Computed values

r²SCAN predicts that Ti$_\text{Zr}$ in Zr$_2$Ni$_2$Au in P4/mbm (on 1 of 12 sublattice sites) has a density of states within about 0.4 eV of the Fermi energy of 0.671 states/eV per atom.
r²SCAN predicts that Au8Ag3 in C2/m has a formation energy from the elements of -0.1 eV per atom.
r²SCAN+D3(BJ) predicts that V3S2 in I4/mmm has a formation energy from the elements of -0.9 eV per atom.
HSE06 predicts that CaMg$_2$S$_3$ in P-3m1 has a computed widest band gap in the vicinity of the Fermi level of 3.876 eV and a computed energy gap between occupied and unoccupied states of 3.876 eV.